Formula	Symmetry	Case	Method	Remark	Result
CPSc3	Cmcm	N_C, 1 in 6	HSE	doubtful: the average over energy may be far from the value at the Fermi level itself, and can even change the other way	density of states within about 0.4 eV of the Fermi energy 0.495 states/eV per atom
FeTa3W2	P4/mmm	neutral Fe_Ta (8-fold site), 24-atom cell	MS-B86bl	-	density of states within about 0.4 eV of the Fermi energy 0.697 states/eV per atom; spin polarization near the Fermi level 28.72 %; net spin magnetisation per cell 4.509 μB; maximum local spin moment 1.974 μB
ordered Sn0.375Si0.625	P3m1	neutral V_Sn (next to 4 Sn), 32-atom cell	GGA-PBEsol	doubtful	density of states within about 0.4 eV of the Fermi energy 0.226 states/eV per atom
AuAg2	Fddd	Zn substituting for Ag (next to 8 Ag and 4 Au), 1 in 16	r²SCAN	-	density of states within about 0.4 eV of the Fermi energy 0.269 states/eV per atom
Hf2Ni2Si3Zr	C2/m	-	GGA-PBEsol	-	density of states within about 0.4 eV of the Fermi energy 0.546 states/eV per atom
IrNb4Pd3Si4	Pm	Ge_Si (site 4 of 4), 1 in 8	rMS-RPBEl	-	density of states within about 0.4 eV of the Fermi energy 0.518 states/eV per atom
Ag7Co9	P3m1	Ru_Co (site 2 of 9), 3.7% Ru	r²SCAN	-	density of states within about 0.4 eV of the Fermi energy 0.668 states/eV per atom; spin polarization near the Fermi level -58.53 %; net spin magnetisation per cell 49.73 μB; maximum local spin moment 2.036 μB
Al4Ca2CuGa3	C222	-	GGA-PBEsol	-	density of states within about 0.4 eV of the Fermi energy 0.276 states/eV per atom